Simulation summary

* HfTa3In8 (I4/mmm, #139): HSE03 (remark: doubtful) alloy formation enthalpy from the P4/mmm parent compounds HfIn2 and TaIn2 -2.427 meV/atom